Simulation summary

Hg3Zn2Te5 (space group Imm2), (100) surface, 6.7 Å film
functional: PET-OMAD-S (machine-learned potential)
specific surface energy: 0.2 J/m²

Ba2CuZn intermetallic (space group R3m), (11-20) slab, film 6.7 angstroms in thickness
functional: DFT-HSE06
remark: doubtful: it includes the strain energy of another functional's geometry
specific surface energy: 0.5 J/m²

Al3As2P(0 1 0) surface (space group Imm2), film 11.9 angstroms in thickness
functional: DFT-PBEsol
specific surface energy: 0.8 J/m²

Sr2Cu intermetallic (space group I4/mmm), (1 1 0) slab, film 8.0 angstroms in thickness
functional: DFT-PBEsol
specific surface energy: 0.5 J/m²

Co7Cu (space group Imm2), (100) surface, 6.1 Å film
functional: DFT-PBEsol
specific surface energy: 2.8 J/m²

MgAu6Zn5 intermetallic (space group Immm), (0 0 1) slab, film 19.7 angstroms in thickness
functional: DFT-HSE06
remark: doubtful: it includes the strain energy of another functional's geometry
specific surface energy: 0.9 J/m²

Nb2VMo (space group F-43m), (110) surface, 8.9 Å film
functional: vdW-DF3-opt1
remark: doubtful: it includes the strain energy of another functional's geometry
specific surface energy: 2.5 J/m²

Ag2SnTe3 (space group Fdd2), (010) surface, 13.5 Å film
functional: HISS
remark: doubtful: it includes the strain energy of another functional's geometry
specific surface energy: 0.3 J/m²

PS2Se3Y6(0 1 0) surface (space group C2/m), film 17.7 angstroms in thickness
functional: DFT-HSE06
remark: doubtful: it includes the strain energy of another functional's geometry
specific surface energy: 1.0 J/m²

platinum nickel silicide PtNi2Si4 (space group R-3m), (11-20) slab, film 3.7 angstroms in thickness
functional: DFT-PBEsol
specific surface energy: 1.7 J/m²

TaNi intermetallic (space group P4/nmm), (0 0 1) slab, film 11.5 angstroms in thickness
functional: MACE-MPA-0 (machine-learned potential)
specific surface energy: 2.6 J/m²

Ag4Cu intermetallic (space group C2/c), (0 0 1) slab, film 6.9 angstroms in thickness
functional: DFT-PBEsol
specific surface energy: 1.1 J/m²

NaCl-type AmP(1 1 0) surface, film 10.0 angstroms in thickness
functional: HSEsol
remark: doubtful: it includes the strain energy of another functional's geometry
specific surface energy: 0.9 J/m²

VRu3 intermetallic (space group P63/mmc), (10-10) slab, film 14.0 angstroms in thickness
functional: DFT-PBEsol
specific surface energy: 2.8 J/m²

FeCo6Ga3 intermetallic (space group P21/m), (0 1 0) slab, film 6.0 angstroms in thickness
functional: SevenNet-l3i5 (machine-learned potential)
specific surface energy: 1.7 J/m²

tantalum molybdenum oxide Ta2MoO6 (space group P42/mnm), (0 0 1) slab, film 4.3 angstroms in thickness
functional: DFT-r2SCAN
specific surface energy: 2.3 J/m²